Calculated properties

When rhombohedral Hf$_2$PbSnO$_6$ (space group R3m) is calculated with TASK, the calculated band gap is 4.04 eV.
We ran rSCAN on rhombohedral H6 Ni1 Pt1 (space group R-3, #148) and found that its calculated band gap is 0.00 eV.